Q: What does r2SCAN shifted to the HSE06 gap+SOC give for Pb2MgSnCl8 (P2/m, #10)?
A: The n (λ = 589 nm, E at 38° to c) is 2.10, the n (E ∥ b, λ = 589 nm) is 2.14 and the refractive index at 589 nm for light polarized at 38° to a is 2.14.

Q: What does r2SCAN shifted to the HSE06 gap+SOC give for RbTlY2S4 (P-6m2, #187)?
A: The n⊥c (λ = 589 nm) is 2.48 and the refractive index for 589 nm light polarised parallel to the c-axis is 2.50.

Task: estimate the r2SCAN+rVV10 shifted to the HSE06 gap result for Tl3POS3 (P63, #173).
Answer: n⊥c (λ = 589 nm) 2.59 and refractive index for 589 nm light polarised parallel to the c-axis 2.51

Task: estimate the r2SCAN+rVV10 shifted to the HSE06 gap result for LaAgTe2 (P2/m, #10).
Answer: refractive index at 589 nm for light polarized at 31° to a 3.50, n (λ = 589 nm, E at 29° to c) 3.68 and n (E ∥ b, λ = 589 nm) 3.69

Q: What does r2SCAN+rVV10 shifted to the HSE06 gap give for TlScSeS (R3m, #160)?
A: The n⊥c (λ = 589 nm) is 3.09 and the refractive index for 589 nm light polarised parallel to the c-axis is 3.30.

Task: estimate the r2SCAN+rVV10 shifted to the HSE06 gap result for HgAuSe (C2/m, #12).
Answer: n (E ∥ b, λ = 589 nm) 3.39, refractive index at 589 nm for light polarized at 56° to a 3.57 and n (λ = 589 nm, E at 34° to c) 5.39

Task: estimate the r2SCAN shifted to the HSE06 gap result for CdTa(BF4)F6 (P21/c, #14).
Answer: refractive index at 589 nm for light polarized at 12° to a 1.48, n (λ = 589 nm, E at 16° to c) 1.49 and n (E ∥ b, λ = 589 nm) 1.50

Q: What does r2SCAN+U shifted to the HSE06 gap give for CaFe2O(BO3)2 (R32, #155)?
A: The n⊥c (λ = 589 nm) is 1.69 and the refractive index for 589 nm light polarised parallel to the c-axis is 1.80.

Q: What does r2SCAN+U shifted to the HSE06 gap give for Co2VO3(PO4) (Cm, #8)?
A: The refractive index at 589 nm for light polarized at 5° to a is 2.06, the n (E ∥ b, λ = 589 nm) is 2.18 and the principal refractive index at 589 nm (axis nearly normal to the ab plane) is 2.20.

Task: estimate the r2SCAN+rVV10 shifted to the HSE06 gap result for C3H5N5O (P21/c, #14).
Answer: n (λ = 589 nm, E at 49° to c) 1.47, refractive index at 589 nm for light polarized at 32° to a 1.78 and n (E ∥ b, λ = 589 nm) 2.04

Q: What does r2SCAN+rVV10 shifted to the HSE06 gap give for Hg3HfTe2F6 (P-3m1, #164)?
A: The n⊥c (λ = 589 nm) is 2.51 and the refractive index for 589 nm light polarised parallel to the c-axis is 2.37.

Q: What does r2SCAN shifted to the HSE06 gap+SOC give for BiHfSbO6 (P-31c, #163)?
A: The n⊥c (λ = 589 nm) is 2.25 and the refractive index for 589 nm light polarised parallel to the c-axis is 2.21.

Q: What does r2SCAN+U+rVV10 shifted to the HSE06 gap give for KNiScCl6 (P312, #149)?
A: The n⊥c (λ = 589 nm) is 1.78 and the refractive index for 589 nm light polarised parallel to the c-axis is 1.75.

Task: estimate the r2SCAN shifted to the HSE06 gap result for PtSe2 (Pnma, #62).
Answer: index of refraction along a at a wavelength of 589 nm 4.68, n (E ∥ b, λ = 589 nm) 5.17 and refractive index for 589 nm light polarised parallel to the c-axis 4.54

Q: What does r2SCAN+rVV10 shifted to the HSE06 gap give for CdZnTe2 (Cm, #8)?
A: The n (E ∥ b, λ = 589 nm) is 2.99, the n (λ = 589 nm, E at 18° to c) is 3.02 and the refractive index at 589 nm for light polarized at 46° to a is 3.06.

Task: estimate the r2SCAN+rVV10 shifted to the HSE06 gap result for SbPS4 (C2221, #20).
Answer: index of refraction along a at a wavelength of 589 nm 2.75, n (E ∥ b, λ = 589 nm) 2.90 and refractive index for 589 nm light polarised parallel to the c-axis 3.01

Q: What does r2SCAN+rVV10 shifted to the HSE06 gap give for NpSe2BrCl (P-1, #2)?
A: The n(589 nm) at 30° from the b axis is 1.92, the n (λ = 589 nm, E at 15° to c) is 2.33 and the refractive index at 589 nm for light polarized at 26° to a is 2.59.

Q: What does r2SCAN+rVV10 shifted to the HSE06 gap give for C9H16ClCuNO8 (P-1, #2)?
A: The refractive index at 589 nm for light polarized at 32° to a is 1.55, the n (λ = 589 nm, E at 32° to c) is 1.61 and the n(589 nm) at 58° from the b axis is 1.68.

Task: estimate the r2SCAN shifted to the HSE06 gap result for NaCuPuS3 (Cmcm, #63).
Answer: index of refraction along a at a wavelength of 589 nm 3.47, n (E ∥ b, λ = 589 nm) 2.58 and refractive index for 589 nm light polarised parallel to the c-axis 3.37

Task: estimate the r2SCAN+rVV10 shifted to the HSE06 gap result for NaSr2NpTe4 (P2/m).
Answer: n (λ = 589 nm, E at 42° to c) 2.72, refractive index at 589 nm for light polarized at 23° to a 2.84 and n (E ∥ b, λ = 589 nm) 2.89

Task: estimate the r2SCAN shifted to the HSE06 gap result for BaMoON2 (C2221, #20).
Answer: index of refraction along a at a wavelength of 589 nm 2.93, n (E ∥ b, λ = 589 nm) 3.63 and refractive index for 589 nm light polarised parallel to the c-axis 3.10

Task: estimate the r2SCAN shifted to the HSE06 gap result for Hg2OsF8 (P-1, #2).
Answer: n (λ = 589 nm, E at 28° to c) 1.85, n(589 nm) at 46° from the b axis 1.80 and principal refractive index at 589 nm (axis close to the bc-plane normal) 1.97

Q: What does r2SCAN shifted to the HSE06 gap give for BaSr3Ca2Mo2O12 (R3m, #160)?
A: The n⊥c (λ = 589 nm) is 2.19 and the refractive index for 589 nm light polarised parallel to the c-axis is 2.18.

Q: What does r2SCAN shifted to the HSE06 gap give for Zn4MnS5 (Cm, #8)?
A: The refractive index at 589 nm for light polarized at 27° to a is 2.37, the n (λ = 589 nm, E at 57° to c) is 2.38 and the n (E ∥ b, λ = 589 nm) is 2.39.

Task: estimate the r2SCAN shifted to the HSE06 gap result for β-Zn3(PO4)2.
Answer: n (λ = 589 nm, E at 7° to c) 1.68, principal refractive index at 589 nm (axis close to the bc-plane normal) 1.69 and n (E ∥ b, λ = 589 nm) 1.70

Task: estimate the r2SCAN+rVV10 shifted to the HSE06 gap result for Li2ScBr5 (Cm, #8).
Answer: n (E ∥ b, λ = 589 nm) 1.73, principal refractive index at 589 nm (axis nearly normal to the ab plane) 1.75 and refractive index at 589 nm for light polarized at 6° to a 1.78

Task: estimate the r2SCAN+rVV10 shifted to the HSE06 gap result for TlBaSBr (R3m, #160).
Answer: n⊥c (λ = 589 nm) 2.28 and refractive index for 589 nm light polarised parallel to the c-axis 2.26

Q: What does r2SCAN shifted to the HSE06 gap give for Ag2SeS3 (Cc, #9)?
A: The principal refractive index at 589 nm (axis nearly normal to the ab plane) is 2.71, the n (E ∥ b, λ = 589 nm) is 3.14 and the refractive index at 589 nm for light polarized at 4° to a is 3.20.

Q: What does r2SCAN shifted to the HSE06 gap give for RaBe2N2 (I4/mcm)?
A: The n⊥c (λ = 589 nm) is 2.33 and the refractive index for 589 nm light polarised parallel to the c-axis is 2.46.

Q: What does r2SCAN+rVV10 shifted to the HSE06 gap give for RbPdI2Br6 (P1, #1)?
A: The n (λ = 589 nm, E at 46° to c) is 1.94, the n(589 nm) at 9° from the b axis is 2.21 and the refractive index at 589 nm for light polarized at 31° to a is 2.83.

Task: estimate the r2SCAN shifted to the HSE06 gap result for Ba2HfF8 (Pnma, #62).
Answer: index of refraction along a at a wavelength of 589 nm 1.57, n (E ∥ b, λ = 589 nm) 1.58 and refractive index for 589 nm light polarised parallel to the c-axis 1.58

Q: What does r2SCAN+rVV10 shifted to the HSE06 gap give for KPrSeS (R3m, #160)?
A: The n⊥c (λ = 589 nm) is 2.43 and the refractive index for 589 nm light polarised parallel to the c-axis is 2.26.